Computed values

At the r2SCAN+U level, KMn<sub>3</sub>Fe<sub>2</sub>O<sub>8</sub>(OH)<sub>3</sub> (Cmc2<sub>1</sub>) shows a density of 4.26 g/cm³ and an energy above competing phases of 37 meV/atom. At the r2SCAN level, Ba<sub>2</sub>LaBiNi<sub>2</sub>Ru<sub>2</sub>O<sub>12</sub> (R-3) shows a gain of a spin spiral over the lowest collinear order of 0.0 meV per magnetic atom, a twist of the spin spiral of 0 ° per nm, an angle from collinear of the spiral's nearest spins that turn of 0.00 ° and a share of a twist's cost that competing couplings take away of 10 %. At the r2SCAN level, ScRu<sub>2</sub>Ge (Fm-3m) shows a bulk modulus of 200 GPa. At the r2SCAN+rVV10 level, InVTe<sub>3</sub> (R-3m) shows a largest atomic moment of 2.52 μB, a magnetisation of 0.00 T and a lead of parallel spins over the best other order of -34 meV per magnetic atom. At the r2SCAN+rVV10 level, ordered Hg<sub>0.8</sub>Cd<sub>0.2</sub>Te (P3m1) shows a bulk modulus of 43 GPa. According to r2SCAN, Fe<sub>3</sub>CoN (P4/mmm) has a shear modulus of 34 GPa and a Young's modulus of 98 GPa. At the r2SCAN level, perovskite calcium metaplumbate shows a density of 7.17 g/cm³, an energy above competing phases of 17 meV/atom and a cohesive energy of 4.63 eV/atom. At the r2SCAN+U level, LiVF<sub>3</sub> (R3c) shows a lead of the best altermagnetic order over the best other of -3.6 meV per magnetic atom. At the r2SCAN level, boron nitride (110) (F-43m) shows a surface energy of 2.98 J/m2. According to r2SCAN+U, Li2FeP4O12 (Pc) (remark: the magnetic order is undecided) has a largest atomic moment of 3.43 μB, a magnetisation of 0.00 T and a lead of parallel spins over the best other order of 0.0 meV per magnetic atom. At the r2SCAN level, ScPt4Al (P4/mmm) (element: Al) shows a field gradient Vzz at Al of -0.58 10²¹ V/m², an asymmetry η of the gradient at Al of 0.00, a quadrupole coupling of ²⁷Al of 2.06 MHz and a frequency of ²⁷Al's highest NQR line of 0.62 MHz. At the r2SCAN level, HfGe<sub>2</sub>N<sub>4</sub> (P6<sub>3</sub>/mmc) shows a magnetic moment of 0.00 μB/atom. According to r2SCAN, manganese(II) sulfide (Ibam) has an energy above competing phases of 110 meV/atom. At the r2SCAN+rVV10 level, CsBiMn<sub>4</sub>Te<sub>3</sub> (Amm2) shows a volume of 34.6 Å³/atom. At the HSE06 level, ZnGaAlAs<sub>2</sub>S (Pmn2<sub>1</sub>) shows a theoretical band gap of 1.91 eV. According to r2SCAN+rVV10, PtSi<sub>2</sub>As<sub>4</sub> (P2/m) has a theoretical band gap of 0.26 eV.